tetragonal (P42/nmc) Hf0.5Zr0.5O2 with Ca on 3.12% of the cation sites and compensating vacancies on 1.56% of the O sites, clamped to the polar phase's (111) plane at +2% biaxial strain, in its own lowest orientation, one quasi-random Zr16Hf15CaO63 cell by r2SCAN+rVV10 (remark: not checked against measurements; the tetragonal cell is distorted, and is tetragonal only on average) => one third of the trace of the optical dielectric tensor 4.83